Simulation summary

O vacancy with added Cl near the amorphous HfO2/amorphous In3GaZn2O8 interface (0.5 angstroms inside the In3GaZn2O8 (amorphous) from interface 1) was studied in HSE06 (remark: one site in one model; shallow levels aren't counted), where its charge state stable throughout the band gap of amorphous In3GaZn2O8 equals 1 e.
interstitial H near the interface of amorphous Al2O3 on amorphous In3GaZn2O8 (2.8 Å into the amorphous In3GaZn2O8 from interface 1, bonded to 1 O at charge +1, bonded to 1 In + 1 Zn at charge -1) was studied in r2SCAN (remark: one site in one model; shallow levels aren't counted; its depth differs with its charge), where its charge state stable throughout the band gap of amorphous In3GaZn2O8 equals 1 e.